tetragonal Ga3NAs2 in I-4m2, tetragonal, +1.5% biaxial strain in the (001) plane by DFT (LDA) -> strain energy 3.718 meV atom⁻¹, average in-plane stress (tensile positive) 2.187 GPa
YGaF6 in Fm-3m, -2% biaxial strain in the (001) plane by PET-MAD-S 1.6+D3(BJ) (machine-learned potential) -> average volume per atom 16 Å3/atom
tetragonal Sc3Ru2Tl in P4/mmm, tetragonal by DFT-HSE06 -> average volume per atom 18 Å3/atom
hexagonal LaCuP in P63/mmc, hexagonal, on the lattice of LaRhP by DFT-r2SCAN -> orientationally averaged unscreened plasma frequency 3.255 eV, intraband plasma frequency ωp (E ∥ ab) 3.644 eV, Drude plasma frequency for light polarized along c 2.286 eV, direction-averaged ρλ 15.78 10⁻¹⁶ Ω m², bulk resistivity × MFP, basal plane 13.36 10⁻¹⁶ Ω m², (ρλ)_c 24.75 10⁻¹⁶ Ω m²
rhombohedral In4As3Sb in R3m, rhombohedral, -1.5% biaxial strain in the (0001) plane by DFT-PBEsol -> average volume per atom 29 Å3/atom
cubic In3AlSb4 in P-43m, cubic by r2SCAN+rVV10 -> computed min. direct gap 0.509 eV
tetragonal MgZn3O4 in P-4m2, tetragonal by DFT-r2SCAN -> average volume per atom 12 Å3/atom
tetragonal Ru2Co2PtNi in P4/mmm, tetragonal by r2SCAN+SOC -> electronic density of states near the Fermi level (within about 0.2 eV) 0.976 states/eV per atom, maximum atom-resolved spin moment 2.126 μ_B, max. abs. orbital moment on a single atom 0.089 μ_B
YPtAl in P-62m by TM -> formation enthalpy -1.0 eV atom⁻¹
monoclinic Ag2H6P2IBr in Pm, monoclinic by DFT-PBEsol -> bulk modulus 10 GPa
LuSc2Co3C6 in C2 by DFT (LDA) (remark: doubtful: it includes the strain energy of another functional's geometry) -> ΔE_mix vs. Amm2 ScCoC2 and Amm2 LuCoC2 6.980 meV atom⁻¹
beta-Al2TiO5, +1% uniaxial strain along [001] by HISS -> computed min. direct gap 5.823 eV
CaVO2 in R-3m by DFT-r2SCAN (remark: not the ground state) -> maximum atom-resolved spin moment 2.385 μ_B
orthorhombic YSc2AlN4 in Cmmm, orthorhombic by DFT-r2SCAN -> formation enthalpy -1.8 eV atom⁻¹
trigonal Ti3Co2Cu in P-3m1, trigonal by DFT-r2SCAN -> minimum optical phonon frequency ω_min at the Γ point (imaginary modes negative) 95.98 cm-1
monoclinic NaAg3Sr2S4 in Cm, monoclinic by DFT-PBEsol (remark: doubtful) -> static dielectric constant ε0 13